Computed values

DFT (PBEsol) gives tetragonal CoAl5 (P4/mmm) an electronic DOS in a window of about ±0.2 eV centered on the Fermi energy of 0.419 states/eV per atom, a G_VRH of 51.08 GPa, an E_VRH of 131.5 GPa, a single-crystal elastic constant C11 of 227.2 GPa, a single-crystal elastic constant C12 of 45.24 GPa and a single-crystal elastic constant C13 of 55.01 GPa.